Simulation summary

MgSiN2 in P3m1; rMS-RPBEl; average volume per atom 11.1 Å3/atom